Al6Ni5 [#164], spin-orbit: if heavy
functional: isotropic Eliashberg theory in r2SCAN
Tc from the isotropic Eliashberg equations using r2SCAN with any SOC correction applied: 0.0 K